Computed values

Crystal & Symmetry & System & Functional & Remark & Result \\
\hline
rhombohedral CdGa$_4$As$_4$Se & R3m, no. 160 & +3% uniaxial deformation along [11-20], cell otherwise fixed & CHGNet 0.3.0+D3(BJ) (machine-learned potential) & - & energy relative to the unstrained cell 3.137 meV/atom; uniaxial stress, positive in tension 1.349 GPa \\
fcc rhodium metal & - & +2.4% uniaxial deformation along [111], cell otherwise fixed & PET-MAD-S 1.6 (machine-learned potential) & - & energy relative to the unstrained cell 10.66 meV/atom; uniaxial stress, positive in tension 9.942 GPa \\
rhombohedral Cd$_2$Hg$_3$S$_5$ & R3m, no. 160 & [1-100] axis strained uniaxially by -1.2% & Stillinger-Weber (force field) & - & energy relative to the unstrained cell 0.943 meV/atom; uniaxial stress, positive in tension -1.001 GPa \\
orthorhombic Al$_2$GaPAs$_2$ & Imm2, no. 44 & strained +2.25% in shear between [100] and [001] & PET-OMat-S (machine-learned potential) & - & energy relative to the unstrained cell 1.972 meV/atom; shear stress 1.226 GPa \\
orthorhombic MgB$_4$ (magnesium tetraboride) & Pnma, no. 62 & (001) plane strained biaxially by +2.4% & MS-PBEl & - & energy relative to the unstrained cell 9.434 meV/atom; mean in-plane stress, positive in tension 6.983 GPa \\
orthorhombic Zn$_7$Cu & Fmmm, no. 69 & (010) plane strained biaxially by -4.5% & DFT-PBEsol & - & energy relative to the unstrained cell 28.94 meV/atom; mean in-plane stress, positive in tension -8.981 GPa \\
orthorhombic Ag$_2$SnSe$_3$ & Cmc2$_1$, no. 36 & (001) plane strained biaxially by -4.5% & DFT-PBEsol & - & energy relative to the unstrained cell 22.99 meV/atom; mean in-plane stress, positive in tension -2.834 GPa \\
monoclinic Pb$_2$Sn$_3$HgTe$_6$ & C2/m, no. 12 & [010] axis strained uniaxially by -1.6% & DFT-PBEsol & doubtful & energy relative to the unstrained cell 1.351 meV/atom \\
orthorhombic SrMoO$_3$ (strontium molybdate(IV)) & Imma, no. 74 & +1.5% uniaxial deformation along [001], cell otherwise fixed & DFT-PBEsol & - & energy relative to the unstrained cell 2.630 meV/atom; uniaxial stress, positive in tension 4.430 GPa \\
trigonal Ga$_8$Te$_3$Se$_5$ & P3m1, no. 156 & +4.5% biaxial strain parallel to (0001), zero out-of-plane strain & r²SCAN+D3(BJ) & - & energy relative to the unstrained cell 34.49 meV/atom; mean in-plane stress, positive in tension 4.238 GPa \\
monoclinic Cu$_2$CdIn$_2$Se$_5$ & Cm, no. 8 & +1.6% biaxial strain parallel to (001), zero out-of-plane strain & DFT-PBEsol & - & energy relative to the unstrained cell 5.032 meV/atom; mean in-plane stress, positive in tension 1.956 GPa \\
trigonal Ge$_4$Si$_7$C & P3m1, no. 156 & (0001) plane strained biaxially by +0.75% & DFT-PBEsol & - & energy relative to the unstrained cell 1.278 meV/atom; mean in-plane stress, positive in tension 1.465 GPa \\
cubic SnTe$_2$ (tin ditelluride) & Pa-3, no. 205 & (111) plane strained biaxially by +1.5% & PET-OMat-S (machine-learned potential) & - & energy relative to the unstrained cell 1.515 meV/atom; mean in-plane stress, positive in tension 0.422 GPa \\
trigonal SrRu$_2$O$_6$ & P-31m, no. 162 & (11-20) plane strained biaxially by -0.75% & DFT-r2SCAN & - & energy relative to the unstrained cell 0.681 meV/atom; mean in-plane stress, positive in tension -0.960 GPa \\
trigonal HfVMo$_2$N$_4$ & P3m1, no. 156 & (0001) plane strained biaxially by +0.5% & DFT-PBEsol & - & energy relative to the unstrained cell 0.906 meV/atom; mean in-plane stress, positive in tension 3.032 GPa \\
MgCu5S5Se & P3m1 & +0.75% biaxial strain in the (0001) plane & MACE-MPA-0 (machine-learned potential) & - & energy relative to the unstrained cell 0.789 meV/atom; mean in-plane stress, positive in tension 0.873 GPa \\